1. tetragonal YTi2N3 (I4/mmm), (001) in-plane biaxial strain of -1%: SCAN (remark: doubtful: the average over energy may be far from the value at the Fermi level itself, and can even change the other way) density of states within about 0.2 eV of the Fermi level 0.387 states/eV per atom
2. Cs3SnSb3 (Cm): MACE-MPA-0 (machine-learned potential) (remark: without LO-TO splitting) highest zone-center phonon frequency 145 cm-1
3. CdSbTe2Cl (C2/m): r2SCAN meta-GGA hole mass (harmonic mean over directions) 0.633 m_e, shear modulus (Hill average) 12.52 GPa, Young's modulus (Hill average) 32.08 GPa, Poisson's ratio (Hill average) 0.282, longitudinal speed of sound in a polycrystal 2.750 km/s
4. monoclinic Sr4CrFeO6 (C2/m), +0.8% uniaxial strain parallel to [001]: r2SCAN meta-GGA volume 15.0 Å³/atom
5. orthorhombic Hf2Zr4RuSn2 (Amm2): r2SCAN meta-GGA (remark: without LO-TO splitting) highest zone-center phonon frequency 207 cm-1
6. NbCrN (P4/nmm): RPA@r2SCAN formation energy -0.83 eV/atom
7. rhombohedral NbTiCo10 (R-3): r2SCAN meta-GGA (remark: doubtful) density of states within about 0.4 eV of the Fermi level 0.971 states/eV per atom, spin polarisation near the Fermi level -54.40 %, largest spin moment on one atom 1.586 μB
8. TaWMo2Se8 (Imm2): TM (remark: doubtful: it includes the strain energy of another functional's geometry) formation energy -0.73 eV/atom
9. tetragonal Au2CuZn (P4/mmm): DFT (PBEsol) (remark: doubtful) mean Fermi velocity 11.47 10⁵ m/s
10. Ba2TiSnO6 (Fm-3m), -0.75% biaxial strain in the (001) plane: GLLB-SC theoretical band gap 5.31 eV
11. CdTiGa2 (P4/mmm): HSE06 hybrid DFT (remark: without LO-TO splitting) highest zone-center phonon frequency 243 cm-1
12. trigonal TaNbVN3 (P3m1), (0001) in-plane biaxial strain of +1%: r2SCAN meta-GGA volume 10.3 Å³/atom